Calculated properties

intermetallic V4MoIr5 (P4/mmm), (101)-oriented surface, 10.8 Å thick film by hybrid DFT (HSE06) -> near-Fermi-level density of states (DOS, window half-width ≈ 0.2 eV) 0.599 states/eV per atom